First-principles data

ZnIrY (1 0 0) (Cmcm, orthorhombic), 8.3 Å film; hybrid DFT (HSE06); work function Φ 3.30 eV
Y6RuRh5 (Cmmm), (010) surface, 7.2 Å film; DFT (r2SCAN); work function Φ 3.80 eV
AlAuNb4C2 (11-20) (P-6m2, hexagonal), 4.7 Å film; hybrid DFT (HSE06); work function Φ 3.78 eV
orthorhombic tungsten monoboride (1 0 0), 4.7 Å film; DFT (LDA); work function Φ 4.60 eV
Al3CuRu2, (010) film, about 12 Å thick ({110} on the underlying cubic axes), with W for the outermost Ru; DFT-PBEsol; work function Φ 4.67 eV
Ti5Si (10-10) (R32, rhombohedral), 7.2 Å film; BEEF-vdW; work function Φ 3.59 eV
InSc2S (11-20) (R-3m, rhombohedral), 5.3 Å film; r²SCAN+D3(BJ); work function Φ 3.26 eV
MgRuGa, (100) film, about 10 Å thick (on the ordered crystal's own axes), with Zn for the outermost Ga; N12; work function Φ 3.95 eV
PtSbTe (P213), (001) surface, 13.1 Å film; DFT (r2SCAN); work function Φ 4.66 eV
ZrYGe, (100) film, about 8 Å thick (on the ordered crystal's own axes); DFT-PBEsol; work function Φ 3.41 eV
Nb4N5 (1 1 0) (I4/m, tetragonal), 9.7 Å film; hybrid DFT (HSE06) (remark: doubtful); work function Φ 3.41 eV
In2PSb (0 1 0) (P21/m, monoclinic), 5.5 Å film; WC (remark: doubtful); work function Φ 4.61 eV
PtZrGe (0 0 1) (Pnma, orthorhombic), 15.3 Å film; DFT (r2SCAN); work function Φ 4.06 eV
scandium monoselenide (11-20) (P-6m2, hexagonal), 5.4 Å film; r²SCAN+rVV10; work function Φ 3.25 eV
La2RuSi (R3m), (11-20) surface, 6.3 Å film; DFT (r2SCAN); work function Φ 2.94 eV
AlCuAg (0 1 0) (P21/m, monoclinic), 6.6 Å film; DFT (r2SCAN) (remark: doubtful); work function Φ 4.57 eV
AuHf6As2 (10-10) (P-62m, hexagonal), 19.3 Å film; rev-vdW-DF2; work function Φ 4.08 eV
AuSb (11-20) (R-3m, rhombohedral), 6.1 Å film; rev-vdW-DF2; work function Φ 4.83 eV
GaInIr2 (1 1 0) (P4/mmm, tetragonal), 8.4 Å film; hybrid DFT (HSE06); work function Φ 4.77 eV
ruthenium monoboride, (10-10) film, about 12 Å thick; WC; work function Φ 5.12 eV
CoRu5 (10-10) (R32, rhombohedral), 6.6 Å film; hybrid DFT (HSE06) (remark: doubtful); work function Φ 4.36 eV
CuMnZr2 (1 1 0) (P4/mmm, tetragonal), 4.5 Å film; TASK; work function Φ 3.37 eV
Al2Ag2Sr (1 1 0) (P4/nmm, tetragonal), 8.8 Å film; hybrid DFT (HSE06); work function Φ 3.71 eV
Cu7Pd2 (11-20) (P-31m, trigonal), 4.5 Å film; DFT (r2SCAN); work function Φ 4.69 eV
PdNb (1 0 0) (C2/m, monoclinic), 4.5 Å film; MS1; work function Φ 4.25 eV
Cu2NiCo (11-20) (R3m, rhombohedral), 5.0 Å film; hybrid DFT (HSE06) (remark: doubtful); work function Φ 4.17 eV
MAX-phase niobium gallium carbide (11-20), 6.2 Å film; hybrid DFT (HSE06); work function Φ 3.47 eV
Pt5NiCu6 (Immm), (001) surface, 5.7 Å film; hybrid DFT (HSE06); work function Φ 5.15 eV
Mn5Rh (P-62m), (10-10) surface, 11.3 Å film; OFR2; work function Φ 4.32 eV
Zn3Mo (0001) (P63/mmc, hexagonal), 4.4 Å film; r²SCAN+D3(BJ)-ATM (remark: doubtful); work function Φ 4.44 eV
Sc3Se (Cmcm), (001) surface, 16.9 Å film; DFT (r2SCAN); work function Φ 3.16 eV
Au5Ti3 (1 1 0) (P4/mmm, tetragonal), 12.0 Å film; hybrid DFT (HSE06); work function Φ 4.47 eV